Calculations on PbSnBi2 in P-6m2 with rSCAN yield a mean Fermi velocity ⟨vF⟩ of 7.356 10⁵ m/s.
With PBEsol+D3, we obtain for Zn2CdMg2O5 in R3m, no. 160 (R3m-type order, 10% pairs of dissimilar atoms) (remark: doubtful: it includes the strain energy of another functional's geometry) a heat of formation of -1.9 eV atom⁻¹.
With MACE-MPA-0 (machine-learned potential), we obtain for TaBiSn2O6 in Pmm2, no. 25 (remark: doubtful: it includes the strain energy of another functional's geometry) a heat of formation of -1.8 eV atom⁻¹.
With DFT-PBEsol, we obtain for MgBaLi4Si2 in Pmm2, no. 25 (-2.4% biaxial strain parallel to (100)) a length of lattice vector a of 4.527 Å, a b-axis lattice constant of 6.105 Å, a lattice parameter c of 5.701 Å, a mass density of 2.588 g/cm3, a mean NN distance of 2.682 Å and a smallest first-neighbour distance of magnesium of 2.892 Å.
With GLLB-SC, we obtain for ScAlN2 in P3m1 (-3.6% uniaxial strain along [11-20]) an effective mass of electrons of 0.34 m_0.
With DFT (LDA), we obtain for TaN (tantalum(III) nitride) in P63/mmc, no. 194 (remark: doubtful) a mean Fermi velocity ⟨vF⟩ of 4.981 10⁵ m/s.
Calculations on ZrTi7Si8 in Amm2 with DFT-r2SCAN (remark: doubtful: it includes the strain energy of another functional's geometry) yield a heat of formation of -0.5 eV atom⁻¹.
With PBE+D3(BJ), we obtain for NbW3S8 in P-6m2 (at 0.5 GPa) a length of lattice vector a of 3.183 Å, a lattice parameter c of 23.93 Å, a mass density of 7.123 g/cm3, a mean NN distance of 2.419 Å, a smallest first-neighbour distance of tungsten of 2.412 Å and a longest center-to-vertex distance in the W coordination polyhedron of 2.412 Å.
With DFT-PBEsol, we obtain for Ta (elemental tantalum) in Im-3m, no. 229 (+1% biaxial strain parallel to (001)) a mass density of 16.86 g/cm3, a mean NN distance of 2.851 Å, a smallest first-neighbour distance of tantalum of 2.851 Å, a longest center-to-vertex distance in the Ta coordination polyhedron of 2.851 Å and a lattice strain Δd/d0 of the (001) planes of -1.232 %. In experiments on unstrained Ta (bcc, Im-3m), the density is 16.65 g/cm³.
With DFT (LDA), we obtain for a freestanding sheet of ReWS4 a WF of 4.6 eV.
With DFT-PBEsol, we obtain for Ni2MgGe in Fm-3m a heat of formation of -0.3 eV atom⁻¹.
With PET-OMat-S (machine-learned potential), we obtain for Pt8GeSi7 in Pm a heat of formation of -0.6 eV atom⁻¹.
With DFT-r2SCAN, we obtain for V2Nb3TaN6 in P3m1, no. 156 (-0.75% biaxial strain parallel to (0001)) a density of states within about 0.4 eV of the Fermi energy of 0.135 states/eV per atom, a strain energy per atom of 2.953 meV per atom and an average in-plane normal stress (+ tensile, − compressive) of -5.951 GPa.
Calculations on B2NP in P-6m2, no. 187 with DFT (LDA) yield a volume per atom of 13 A^3/atom.
Calculations on Si5GeN8 in Pm (-0.8% biaxial strain in the (100) plane) with DFT-PBEsol (remark: doubtful) yield an effective mass of electrons of 0.76 m_0.
Calculations on K2Li8TaNbO10 in P1 (+1.6% biaxial strain in the (010) plane) with optB86b-vdW yield a directionally averaged hole effective mass (harmonic mean) of 2.323 m_0.